Calculated properties

1. Al1 Cr2 Cu1 Rh2 S8 [Imm2]: r2SCAN magnetic moment per atom 0.0 Bohr magnetons per atom